| formula | space group | experiment | functional | r2SCAN band gap without spin-orbit coupling [eV] |
|---|---|---|---|---|
| TiO2 | I4/mmm | TiO2 (phase not stated): band gap = 3.03 eV (0 K, direct) | DFT-r2SCAN | 2.09 |